Task: estimate the HSEsol result for BaCdSiS4 (space group I222).
Answer: formation enthalpy -1.28 eV/atom

Task: estimate the r2SCAN+U result for AgMnF5 (space group P-1).
Answer: maximum magnetic moment on an individual atom 2.93 μB, spontaneous magnetization 0.36 T, magnitude of the spin polarization at the Fermi level 100 % and energy by which FM order is favored over the best competing order 26 meV per magnetic atom

Task: estimate the PBE result for SiB2O5 (space group C2).
Answer: calculated Eg 6.26 eV

Q: What does a study of an altermagnet's splitting in HSE06 (with r2SCAN's k-mesh correction) give for KRuF5 (space group C2/m)?
A: The average altermagnetic spin splitting (HSE06) is 0.006 eV.